Calculated properties

crystal	symmetry	system	theory	remark	result
Pb4SSe3	C2/m	(010) surface, 8.6 Å film	r²SCAN	-	mean distance to the nearest neighbour 2.812 Å; distance between the film's outermost nuclei 6.546 Å; shortest distance between two atoms 2.736 Å
AlIr4	-	(100)-oriented slab, ~9 Å slab cut parallel to {310} of the cubic parent structure, with Co occupying the outermost Ir sites	vdW-DF	-	work function 4.31 eV
Ta4VC5	I4/mmm	N substituting for C (next to 6 Ta), 1 in 25	r²SCAN	doubtful: the cells may differ in a second way, such as a distortion that only some of them made, so their differences needn't come from the stated change	substitution energy -0.89 eV
NbSe8TiW2	P-6m2	neutral V_W defect, 36 atoms/cell	GFN1-xTB (tight binding)	doubtful: it relaxed to a cell whose proportions differ from the given one's by over 8%	density of states within about 0.4 eV of the Fermi level 0.780 states/eV per atom
AgCdKS2	P2/c	neutral S_i defect, 30-site supercell, all Δμ = 0 relative to the elemental phases	r²SCAN+SOC	doubtful: it includes the strain energy of another functional's geometry	defect formation energy 0.48 eV
Sc4SrZn5	-	(110)-oriented slab, ca. 7 Å thick, in the ordered crystal's own setting, outermost Sr sites occupied by Ba	r²SCAN	-	work function 3.29 eV
IrTe2Zr6	P31m	neutral Ir_Te defect, 27 atoms/cell	OFR2	-	density of states within about 0.4 eV of the Fermi level 0.834 states/eV per atom
AgBa5	P4/mmm	(110) face, film 8.8 angstroms in thickness	HISS	-	density of states within about 0.2 eV of the Fermi level 1.230 states/eV per atom
As4Cd2Ge	Pnma	Au_Cd defect, site fraction 1/8	PET-OMAD-S+D3(BJ) (machine-learned potential)	-	substitution energy 0.44 eV
Cu2S3SiTeZn	Cm	(010) face, film 11.3 angstroms in thickness	HSE06	-	calculated band gap 2.65 eV
AlCa2Ni3Si4	P-4m2	-	SCAN+rVV10	-	density of states within about 0.4 eV of the Fermi level 0.388 states/eV per atom
Ge3AsP2	C2/m	In substituting for Ge (next to 1 Ge and 3 P), 1 in 18	r²SCAN+D3(BJ)	-	substitution energy 0.24 eV
ordered GaP0.5As0.5	-	(010)-oriented slab, film thickness ca. 14 Å, Miller–Bravais indices {11-20} in the hexagonal parent, Sb substitution at the outermost As positions	HISS	-	ionization energy 5.41 eV
GaIn2P2Sb	Imm2	Si_Ga defect, site fraction 1/5	PET-MAD-S 1.6 (machine-learned potential)	-	substitution energy 0.79 eV
Ag9Cu	P4/mmm	(101) face, film 11.3 angstroms in thickness	BEEF-vdW	-	work function 4.38 eV
GaAl4N2P3	I-4m2	-	r²SCAN	-	volume 15.8 Å³/atom
Mo2TaW5	I4/mmm	neutral V_Ta defect, 32 atoms/cell	r²SCAN	-	density of states within about 0.4 eV of the Fermi level 0.500 states/eV per atom
Ti6GeSi2	P-62m	-	HSE06	doubtful: it includes the strain energy of another functional's geometry	energy of formation -0.72 eV/atom
Fe5PtPd4	P4/mmm	-	PBEsol	-	density of states within about 0.4 eV of the Fermi level 0.740 states/eV per atom; spin polarisation near the Fermi level -52.28 %; largest spin moment on one atom 2.959 μB
RhTi7	Immm	(010) face, film 11.2 angstroms in thickness	HSE06	-	work function 4.52 eV
CuF12V2	-	O_F defect (site 6 of 6) in a sheet, 8.33% O doping	r²SCAN	doubtful	ionization energy 8.65 eV
CrGa6La2	Fm-3m	neutral Ga_Cr defect, 36 atoms/cell	PBEsol	not the ground state	mean outward shift of the defect site's first shell of neighbours 0.160 Å; largest shift of a host atom 0.160 Å
Cr8Ru5	R-3m	(10-11) surface, 7.9 Å film	PBEsol	-	work function 4.55 eV
L21 AlCo2Ta	-	Sn_Co defect, site fraction 1/16	PBEsol	-	lattice constant a 5.948 Å; mean distance from the doped site to its 8 nearest neighbours 2.718 Å; change in volume per atom 3.062 %
BPSe4	I-4	neutral Se_B defect, 30 atoms/cell	mBJ	doubtful	net spin moment of the cell 1 μB; largest spin moment on one atom 0.284 μB
O2Se	Pmc21	Bi_Se defect (site 2 of 2), site fraction 1/8	PBEsol+D3	-	net spin moment of the cell 1 μB; largest spin moment on one atom 0.611 μB
Ru4V3Zn	R-3m	(11-20) face, film 6.3 angstroms in thickness	HSE06	-	density of states within about 0.2 eV of the Fermi level 0.476 states/eV per atom
NiO4Ta	I41md	(110) face, film 9.3 angstroms in thickness	SOGGA	-	largest spin moment on one atom 0.767 μB
ordered Zr0.75Ti0.25SiO4	C2	-	PBEsol	doubtful: it relaxed to a cell whose proportions differ from the given one's by over 8%	volume 9.5 Å³/atom
Fe3Ni	R-3m	(0001) face, film 4.0 angstroms in thickness	HISS	-	density of states within about 0.2 eV of the Fermi level 0.232 states/eV per atom; spin polarisation near the Fermi level -14.47 %; largest spin moment on one atom 3.306 μB
Ge2Nb2Ni	C2/m	(100) face, film 12.8 angstroms in thickness	HSE12s	-	density of states within about 0.2 eV of the Fermi level 0.348 states/eV per atom
C3N4Nb4W3	P3m1	Zr_W defect (site 3 of 3), 16.7% Zr doping	r²SCAN	-	density of states within about 0.4 eV of the Fermi level 0.239 states/eV per atom